r²SCAN predicts that Co2Si (Fm-3m) (spins alternating (110) planes) (remark: doubtful: it includes the strain energy of another functional's geometry) has a ΔE vs. the FM-initialized calculation of 5.97 meV per Co atom.

GGA-PBEsol gives CoCs3Br5 (I4/mcm) (NM calculation) a ΔE vs. the FM-initialized calculation of 1555 meV per Co atom.